At the HSE06 hybrid DFT level, oxygen vacancy (V_O) in low-density amorphous InGaZnO4 (ρ = 5.24 g/cm³) (5 sites averaged, 2 Ga and 1 Zn around the O site, EF at the conduction band minimum, chemical potential referenced to ½O2) (remark: a learned potential made the glass; not checked against measurements) shows an E_form, charge state +2 of 3.86 eV.

According to HSE06 hybrid DFT, O-site vacancy in amorphous quaternary In–Ga–Zn–O, In:Ga:Zn = 5:1:6 (3 sites averaged, 1 In and 3 Zn around the O site, EF at the conduction band minimum, chemical potential referenced to ½O2) (remark: a learned potential made the glass; not checked against measurements; some of its traps are shallow in r2SCAN, and may ionise in a larger cell) has an E_form, charge state 0 of 3.04 eV.

At the HSE06 hybrid DFT level, interstitial fluorine in amorphous gallium zinc oxide (Ga:Zn = 1:5) (fluoride site in the -1 state, F bound to 2 Zn (1.98, 2.08 Å), EF at the CB edge, ref. ½F2) (remark: a learned potential made the glass; not checked against measurements; one site in one model) shows an E_form, charge state -1 of -3.08 eV.

According to r2SCAN+rVV10//rev-vdW-DF2, Co(CH2CHCH)(CO)3_ads on cobalt (0001) (remark: the same calculation in rev-vdW-DF2 missed its lab check; its magnetic state may differ from rev-vdW-DF2's) has a formation energy referenced to solid Co and gas-phase CH4, H2O and H2 of 7.76 eV.

According to RPBE//rev-vdW-DF2, Hf(HN(CH3)2)(N(CH3)2)(NH) adsorbed on Hf/N-terminated HfN(100) (remark: the same calculation in rev-vdW-DF2 missed its lab check; the program warned about an electronic state) has a formation energy referenced to solid Hf and gas-phase CH4, NH3 and H2 of 2.86 eV.

According to rev-vdW-DF2, CCHCHCCCHO_ads on iridium (211) (remark: this method missed its lab check) has a formation energy (gas-phase references: CH4, H2O, H2) of 6.09 eV.

According to rev-vdW-DF2, CH3C(CH2)NC(CH3)N adsorbed on the Al/Ni-terminated NiAl(110) surface (remark: this method missed its lab check) has a formation energy (gas-phase references: CH4, NH3, H2) of 4.79 eV.

According to rev-vdW-DF2, CH3C(C)CH adsorbed on the Al/Sc-terminated Al3Sc(111) surface (remark: this method missed its lab check) has a formation energy relative to CH4(g) and H2(g) of 3.99 eV.